DFT results

- Nb2TaHfC4 in Cmmm: hybrid DFT (HSE06) DOS within ~0.2 eV of E_F 0.265 states/eV per atom
- CoCsS2 in Immm: hybrid DFT (HSE06) mean atomic volume 31 Å³/atom
- InLaSe3 in P21/m, in the YInSe3 lattice: DD-RSH-CAM calculated lowest direct band-gap energy E_dir 2.833 eV
- Al2ZnZr in P4/mmm: DFT (LDA) (remark: doubtful) average Fermi velocity 8.184 10⁵ m/s
- InGaSc3N5 in Imm2: DFT (r2SCAN) formation energy -1.3 eV/atom
- GePb3SiC4Sn in P1: LAK (remark: doubtful: it includes the strain energy of another functional's geometry) ΔE_mix vs. I-4 GeSi4C4Sn and I-4 GePb4C4Sn 26.84 meV/atom
- InGeTe2 in R-3m: MACE-MPA-0 (machine-learned potential) (remark: without LO-TO splitting) maximum zone-center phonon frequency (no LO-TO splitting) 135 cm⁻¹
- Ta3NbSi2 in Fmm2: DFT (r2SCAN) (remark: doubtful) isotropically averaged Drude plasma energy 3.303 eV
- AlB2-type NbB2 in P6/mmm: WC DOS within ~0.2 eV of E_F 0.346 states/eV per atom, average Fermi velocity 8.161 10⁵ m/s
- NaKZnS2 in P3m1: PET-OMat-S (machine-learned potential) (remark: without LO-TO splitting) maximum zone-center phonon frequency (no LO-TO splitting) 312 cm⁻¹
- BiMn2 in P4/nmm: DFT-PBEsol (remark: not the ground state) magnetic moment per atom 1.7 μ_B/atom
- MgSb2 in Immm: HSEsol+SOC calculated E_gap 0.0 eV
- C11b AlCr2 in I4/mmm, uniaxial [100] strain of +2%: DFT (LDA) DOS within ~0.2 eV of E_F 0.833 states/eV per atom, average Fermi velocity 2.766 10⁵ m/s, E_strain 4.467 meV/atom, uniaxial stress (+ tensile, − compressive) 5.946 GPa
- CuPt2Mo in P4/mmm: DFT-PBEsol cell parameter a 2.744 Å, lattice parameter c 7.467 Å, theoretical density 16.23 g/cm³, average nearest-neighbour interatomic distance 2.675 Å
- TiW5N6 in P3m1: PET-OMat-S (machine-learned potential) (remark: without LO-TO splitting) maximum zone-center phonon frequency (no LO-TO splitting) 694 cm⁻¹
- B2Al4AsSb5 in P3m1: hybrid DFT (HSE06) calculated lowest direct band-gap energy E_dir 0.431 eV, hole conductivity effective mass (directional harmonic mean) 0.197 m_e